Computed values

crystal	symmetry	method	remark	energy of mixing ΔE$_{mix}$ (reference states: Nb$_3$Si and Nb$_3$Pb, both in space group Pm$\bar{3}$n) [meV per atom]
PbNb$_6$Si	Pm$\bar{3}$	DFT (r2SCAN)	doubtful: the cell and its end members may not have kept one structure	34.27